| crystal | symmetry | system | experimental value | functional | remark | result |
|---|---|---|---|---|---|---|
| surface reaction CHCF_ads → CCF_ads + H_ads on single-crystal Ir(111) | - | - | - | r2SCAN+rVV10//rev-vdW-DF2 | not checked against measurements | ΔE of reaction with adsorbates at infinite separation 0.73 eV |
| amorphous In-Ga-Zn oxide (In:Ga:Zn = 2:1:1) | - | O atom (bonded to 2 In and 1 Ga; 3.37 Å from the defect) at an O vacancy holding two H (charge +2; as one H on metal and a hydroxyl; the missing O was bonded to 3 In; nearest metals In at 1.9 Å, In at 2.1 Å, In at 2.3 Å, In at 3.1 Å and Ga at 3.3 Å) | - | LAK on r2SCAN geometries | such values missed their lab check; a learned potential made the glass | ¹⁷O NMR quadrupolar coupling parameter C_Q 4.00 MHz |
| TaCl5 on Cl-terminated Si0.5Ge0.5(100)-(2×1), with one Cl per dimer atom | - | coverage 0.82 per nm², intact | - | r2SCAN+rVV10 | one random arrangement of the alloy | Bader charge on the adsorbate (net, positive for electron loss) -0.04 e; adsorption-induced vacuum level shift 0.18 eV |
| clean α-Al2O3(0001) surface | - | surface Al atom (bonded to 3 O, and to N of the adsorbate; 0.3 Å above the adsorbate-free surface's top heavy atom) beside intact adsorbed NH3, coverage 0.73 per nm² | - | r2SCAN on r2SCAN+rVV10 geometries | - | Bader charge on Al in the ground state 2.47 e; Bader charge of Al with the core hole (hole charge included) 2.95 e |
| amorphous InGaZnO_x (In/Ga/Zn molar ratio 4/1/1) | - | In atom (bonded to 5 O at 2.05 to 2.31 Å), defect-free, quenched sample 2 | - | r2SCAN | such values missed their lab check, which had only other elements; a learned potential made the glass | C_Q (e²qQ/h) of ¹¹⁵In -176 MHz; asymmetry parameter of the nuclear quadrupole interaction 0.62 |
| Ag on Ru's site in amorphous Ru70Ta30 | - | mean over sites | - | r2SCAN | a learned potential made the glass | q_Bader(Ag) -0.41 e; Bader volume of Ag 15.5 Å³; on-site magnetic moment of Ag 0.0 Bohr magnetons; minimum interatomic distance to Ag 2.60 Å |
| amorphous Ga-Zn mixed oxide with a molar Ga-to-Zn ratio of 2:1 | - | Ga atom (bonded to 4 O; 3.34 Å from the defect) at an O vacancy (charge 0; the missing O was bonded to 2 Ga and 1 Zn; nearest metals Ga at 1.5 Å, Ga at 1.7 Å, Zn at 2.2 Å, Ga at 3.2 Å and Ga at 3.3 Å) | - | r2SCAN | such values missed their lab check; a learned potential made the glass | ⁷¹Ga quadrupole coupling constant (C_Q) -12.9 MHz; asymmetry parameter of the nuclear quadrupole interaction 0.57 |
| the reaction 2 MoOF4(g) + 3/4 Si2H6(g) → Mo(s) + MoO2F2(g) + 3/2 SiF4(g) + 9/4 H2(g) | - | - | - | CCSD(T) with measured sublimation enthalpies | - | change in enthalpy on reaction, ΔH, at 298 K -8.51 eV |
| gas-phase reaction SbH2(SH) → SbH2 + SH | - | - | - | PBE0-D3(BJ) | not checked against measurements | bond dissociation energy at 298 K (as an enthalpy) 251.2 kJ/mol; ΔrS(298 K, 1 bar) 137 J/(mol K) |
| bare MgO(100) | - | etch step *MgF + HF(g) → *MgF-F + H (on 1 O) (HF splitting its H-F bond; once the site has reacted with 1 HF), 1.41 nm² cell | - | RPBE//r2SCAN+rVV10 | not checked against measurements | adsorption energy E_ads before reaction (negative = exothermic) -0.84 eV |
| gas-phase reaction ZrH(NMe2)3 → Zr(NMe2)3 + H | - | - | - | CCSD(T)//PBE0-D3(BJ) | not checked against measurements | bond dissociation energy at 298 K (as an enthalpy) 324.7 kJ/mol |
| the gas-phase dissociative electron attachment e⁻ + SiCl(SH) → SiCl⁻ + SH | - | - | - | ωB97M-V//ωB97X-D3(BJ) | not checked against measurements | thermochemical onset at 0 K 2.60 eV |
| the gas-phase protolysis HfF4 + HCOOH → Hf(HCOO)F3 + HF | - | - | - | transition-state theory with Eckart tunneling on ωB97M-V//ωB97X-D3(BJ) | this method missed its lab check on rates; overstated, as the saddle lies below the reactants | log10(k∞/k_coll) at 100 °C -2.6; log10(k∞/k_coll) at 200 °C -3.1; log10(k∞/k_coll) at 300 °C -3.4; log10(k∞/k_coll) at 400 °C -3.5 |
| bare, unpassivated (110) NiAl | - | surface Al atom (bonded to 6 Ni and 3 Al, and to O of the adsorbate; 0.1 Å above the adsorbate-free surface's top heavy atom; one of 3 alike) beside reacted O3 (split into 3 × O (on Al and Ni)), coverage 1.08 per nm² | - | PBEsol ΔSCF on r2SCAN+rVV10 geometries | its lab check passed, but had no case like this; other products may be lower | Al 2p3/2 BE shift from the substrate signal 0.27 eV |
| cubic zinc-blende AlN with 16.7% of the cations substituted by In | - | stress-free, one quasi-random Al40In8N48 cell | - | r2SCAN+rVV10 | not checked against measurements | energy relative to the wurtzite-type (B4) structure 15.6 meV per formula unit |
| tantalum phosphide | I41md | freestanding 0.65-nm-diameter nanowire oriented along the [110] direction, 10 atoms per repeat, as Ta5P5 | - | r2SCAN | this method missed its lab check on elements' work functions; partly reconstructed from the ideal cut | work function Φ 4.40 eV |
| SiClOC(CH3)(CHC(CH3)(O))(a) → SiOC(CH3)(CHC(CH3)(O))(a) + Cl(a) on CoSi (100) with Co/Si termination | - | - | - | optB88-vdW//rev-vdW-DF2 | the same calculation in rev-vdW-DF2 missed its lab check; a lower path, on which other bonds change too, may exist | energy barrier for the surface reaction from the adsorbed initial state 0.61 eV |
| silicon | - | Os_i, in its lowest form at each charge | Si (Fd-3m): defect level below the conduction band 0.22 eV (for Os, acceptor, interstitial (uncertain)) | HSE06 | - | trap level Et − Ev (0/-) 1.13 eV; ∂(ε(0/-1) − E_VBM)/∂P -17 meV/GPa; pressure coefficient of the energy separation from the (0/-1) level up to the CBM 0 meV/GPa |
| amorphous InGaZnO4 of low density (5.24 g/cm³) | - | H atom (of a hydroxyl; nearest O at 0.967 and 2.72 Å; its O has In at 2.14 Å (which has 6 O), In at 2.17 Å (5 O)) at interstitial H (charge +1; as a hydroxyl; nearest metals In at 2.6 Å, In at 2.7 Å, Ga at 3.0 Å, Ga at 3.1 Å and Zn at 3.1 Å) | - | HSE06 on r2SCAN geometries | such values missed their lab check, which had only other elements; a learned potential made the glass | ²H QCC (C_Q) 0.305 MHz; asymmetry parameter of the nuclear quadrupole interaction 0.01 |
| gaseous Rh(MeCp)(C4H6) | - | name: (butadiene)(methylcyclopentadienyl)rhodium | - | ωB97X-D3(BJ) | - | zero-point vibrational energy (ZPVE) 5.508 eV |
| gallium phosphide | - | V_Ga-V_P complex, charge +2, spin 1, about Cs symmetry, nucleus: P with 3 Ga at 2.35 to 2.36 Å, 3.67 Å from the atom with the most spin, mean of 2 alike | - | DD-PBE0 on HSE06 geometries | the isotropic part lacks core polarization | isotropic component of the phosphorus-31 hyperfine tensor 217 MHz; dipolar ³¹P hyperfine coupling T (A∥ = A_iso + 2T) 63.7 MHz |
| amorphous SiO2 surface bearing 4.1 OH groups per nm² | - | reaction O-H* + HfCl4 → O-HfCl3* + HCl at a full inhibitor layer of (3-aminopropyl)triethoxysilane (bound by APTES + H* → SiC7H18NO2* + C2H6O; 1.4 per nm²), less one molecule per cell,, 1.45 nm² cell | - | HSE06-D3(BJ)//r2SCAN+rVV10 | not checked against measurements; one patch of a glass that a learned potential made; the slab has a lower form | apparent activation energy relative to the separated reactants -0.98 eV; activation barrier from the adsorbed state 0.86 eV; transition-state energy difference between the inhibited and uninhibited surfaces (inhibited − uninhibited, each at its best site) -0.24 eV; reaction energy from the separated reactants to the adsorbed products -1.09 eV; ΔEr for non-interacting reactants going to non-interacting products -0.97 eV |
| fluorinated rutile TiO2(110) surface with 5.2 terminal and 5.2 bridging F atoms per nm² | - | etch step *TiF2 + *O + HF(g) + HF(g) → *TiF2-F + *O-H + HF(g) (HF splitting its H-F bond over TiF2 and O, with a second HF as the proton's relay), at a site where one Ti atom starts bonded to O at 1.86, O at 1.90, O at 1.90, O at 2.02, F at 1.97, F at 1.97 Å, 1.15 nm² cell | - | RPBE//r2SCAN+rVV10 | not checked against measurements; a better way to the gas may need less; sensitive to the slab's thickness; the surface is metastable, as it has a lower form | Ea,overall (largest rise from any state to a later one, incl. desorption) 1.73 eV |
| pristine (100) surface of TiN | - | reaction BuNH2 → C4H10N* + H* (by C-H scission, with the H going to the surface's N; BuNH2 = butylamine), 1.16 nm² cell, gas at 10 Pa | - | transition-state theory on r2SCAN+rVV10 | this method missed its lab check on sticking probabilities; the product can fall back, so it assumes a further step that takes 1 s; with estimated vibrations | lg(r_net / s⁻¹) per site, competing pathways excluded, T = 150 °C -14.0; lg(r_net / s⁻¹) per site, competing pathways excluded, T = 250 °C -12.9; lg(r_net / s⁻¹) per site, competing pathways excluded, T = 350 °C -13.0; lg(r_net / s⁻¹) per site, competing pathways excluded, T = 450 °C -13.1 |
| oxygen interstitial impurity at the Σ75 asymmetric boundary in bcc tungsten ((3 -4 0)/(2 -11 10), 52.2° misorientation) | - | site ranked 38 of 117 from the most stable by a learned potential, 0.66 solute atoms per nm² | - | r2SCAN | not checked against measurements | segregation energy relative to the most stable bulk W site (negative = bound) -2.06 eV |
| HfO2 in the tetragonal P42/nmc structure with Ta replacing 6.25% of the cations and N replacing 3.12% of the anions | - | stress-free, one quasi-random Hf30Ta2O62N2 cell | - | r2SCAN+rVV10 | not checked against measurements; the tetragonal cell is distorted, and is tetragonal only on average | calculated bandgap energy (counting any defect levels) 4.3 eV |
| c-Ge (Fd-3m) containing 1.4×10²¹ Bi atoms per cm³ on lattice sites (3.12 at.%) | - | periodic array of neutral dopants, at the undoped r2SCAN lattice, no spin-orbit coupling, conduction band edge taken at L | - | LAK on r2SCAN geometries | not checked against measurements | v_doped/v_undoped (band velocity at the Fermi surface, supercell folding corrected) 1; unfolded spectral weight at the Fermi level 78 %; bismuth admixture in the band at the Fermi energy 9.8 %; site-projected band weight at the Fermi surface (replaced atom, before doping) 3.1 % |
| gas-phase reaction SiCl2(py) → SiCl2 + pyridine | - | py: pyridine | - | r2SCAN-D4//PBE0-D3(BJ) | not checked against measurements | bond dissociation energy at 298 K (as an enthalpy) 105.8 kJ/mol |
| 4H-SiC:Ge (P63mc, [Ge] = 1.0×10²¹ cm⁻³, 2.08% of C sites) | - | periodic array of neutral dopants, site beside 4 Si (quasi-cubic), at the undoped r2SCAN lattice, site symmetry 3m, no spin-orbit coupling | - | LAK on r2SCAN geometries | not checked against measurements; another form is close in energy, and other methods may prefer it | mean energy of the Ge p level in the valence band (above the valence band edge) -0.28 eV; bottom of the Ge p level in the valence band (above the valence band edge) -0.42 eV; top of the Ge p level in the valence band (above the valence band edge) -0.13 eV; filling of the Ge p level in the valence band 100 %; share on Ge of the Ge p level in the valence band 27 % |
| CH3* dissociation to CH2* + H* on the RhAl(110) surface exposing both Al and Rh | - | - | - | r2SCAN+rVV10//rev-vdW-DF2 | not checked against measurements | ΔE of reaction with adsorbates at infinite separation 0.29 eV |
| Σ11 (332)[1-10] symmetric tilt grain boundary in L12 Al3Sc | - | - | - | r2SCAN | a lower structure may exist; may depend on the cell's size | largest interstitial void radius, measured to the nearest nucleus 2.33 Å |
| h-BN | P63/mmc | vacancy of B next to interstitial H, at the measured lattice, charge -1, spin 1/2, about C2v symmetry, nucleus: B with 3 N at 1.44 to 1.45 Å, 3.78 Å from the atom with the most spin, mean of 2 alike | - | DD-PBE0 on HSE06 geometries | - | isotropic component of the boron-11 hyperfine interaction 5.12 MHz; A_dip(¹¹B) (A∥ = A_iso + 2A_dip) 0.77 MHz; CQ(¹¹B) 3.71 MHz; site spin magnetisation (Voronoi-cell integration) 0.004 electrons |